Crystal; Space group; System; Functional; Remark; Result; measured
trigonal MoSn₂Se₃Te₃; P3m1, trigonal; -; DFT-LDA; -; density of states within about 0.2 eV of the Fermi level 0.403 states/eV per atom; -
CuAu-ordered CuInS2; P-4m2; -0.8% biaxial strain in the (001) plane; evGW0@r²SCAN; -; "calculated smallest direct gap 0.578 eV; median energy of the optical transitions 4.983 eV"; unstrained CuInS2 (chalcopyrite, I-42d): band gap 1.5 eV
rorisite (CaFCl); P4/nmm, tetragonal; (001) biaxial strain, ε = -2.4%; PET-OMAD-S (machine-learned potential); without LO-TO splitting; highest zone-center phonon 354 cm⁻¹; -
monoclinic C₁₀H₁₀Br₆IN₂P; C2/m, monoclinic; -; PET-MAD-S 1.6+D3(BJ) (machine-learned potential); -; volume 16.0 Å³ per atom; -
monoclinic CaSn₂O₅; C2/c, monoclinic; -; rigid-ion Morse (force field); -; lowest optical phonon at the zone centre (negative if imaginary) -123.4 cm⁻¹; -
tetragonal CaIr₂Sn₇; I4/mmm, tetragonal; -; MS-B86bl; -; density of states within about 0.2 eV of the Fermi level 0.393 states/eV per atom; -
rhombohedral In₂Al₃AsSb₄; R3m, rhombohedral; -; HSE06 hybrid DFT; -; "calculated smallest direct gap 0.528 eV; hole mass (harmonic mean over directions) 0.170 m_e"; -
cubic Ba₄AsS₃; Pm3̄m, cubic; -; PBEsol+D3(BJ)+SOC; -; density of states within about 0.2 eV of the Fermi level 0.516 states/eV per atom; -